First-principles data

Fe2BiO (I41/amd) by DFT-r2SCAN -> bulk modulus 85 GPa
spinel ZnSc2S4, temperature: 300 by DFT-HSE06 -> lattice thermal conductivity in its best direction at 300 K by the Boltzmann equation in HSE06 9.04 W/(m K), mean lattice thermal conductivity with one isotope of each element at 300 K by the Boltzmann equation in HSE06 9.13 W/(m K), share of the heat-carrying phonons' scattering that is by four-phonon collisions at 300 K by the Boltzmann equation in HSE06 5.6 %, free path beyond which half of the heat is carried at 300 K by the Boltzmann equation in HSE06 137.0 nm, lattice thermal conductivity along a at 300 K by the Boltzmann equation in HSE06 9.04 W/(m K), lattice thermal conductivity along b at 300 K by the Boltzmann equation in HSE06 9.04 W/(m K)
Li3MgBiSe (R3m), donors: 10, acceptors: 10, bias: 0.3 by HSE06 with spin-orbit coupling, on the junction's k-mesh -> theoretical band gap of the junction's crystal, with spin-orbit coupling 0.82 eV
CdZnIn4Sn2As8 (P-4) by rev-vdW-DF2 -> density 5.44 g/cm³, energy above competing phases 6 meV/atom
GaAlN2 (P3m1) by DFT-r2SCAN -> energy of formation -1.1 eV/atom
Be5Si2N6 (C2) by r2SCAN with the gap of HSE06, with independent particles -> highest principal long-wave refractive index 2.03, energy of the single oscillator that stands for its dispersion 11.6 eV
CsAlTe2 (I4/mcm) by r2SCAN+rVV10 -> theoretical least direct gap 2.55 eV
B4O3N2 (C2/c) by DFT-HSE06 -> theoretical band gap 6.2 eV
Cs2Ga2O(AsO4)2 (P-1) by DFT-r2SCAN -> volume 18 Å³/atom
Cr3Tc2C4 (P6_3/mmc) by DFT-r2SCAN -> energy of formation 0.0 eV/atom
AuGaO2 (R-3m) by r2SCAN+rVV10 -> energy of formation -1.4 eV/atom
ZnInAsTe (R3m), (01-15)-oriented surface by r2SCAN+rVV10 (remark: may be polar) -> surface energy 0.8 J/m2
Ba4IrO6 (R-3c) by DFT-r2SCAN -> theoretical band gap 0.4 eV
Ag2Ti2O2(AsO4)(PO4) (Pna2_1) by r2SCAN+rVV10 -> net moment 0.0 μB/atom
YTc3Si2 (Cmcm) by r2SCAN+rVV10 -> density 7.37 g/cm³, energy above competing phases 34 meV/atom, cohesive energy 6.27 eV/atom, states at Fermi level 0.61 per eV per atom
MgGa2GeP4 (I-42m) by DFT-HSE06 -> energy of formation -0.4 eV/atom